DFT results

compound & symmetry & case & functional & result & expt. \\
\hline
FeIn2S4 & Fd-3m & spins ferromagnetic & PBEsol & lattice constant a 10.50 Å; density 4.748 g/cm³; mean distance to the nearest neighbour 2.378 Å & FeIn2S4 (indite (thiospinel), Fd-3m): density = 4.588 g/cm³ (calculated from X-ray cell); FeIn2S4 (indite, Fd-3m): a = 10.618 Å (disordered cation model) \\
Cl$_6$Cs$_2$Ge & Fm$\bar{3}$m & - & GW (G0W0@PBE) & computed band gap 4.82 eV & - \\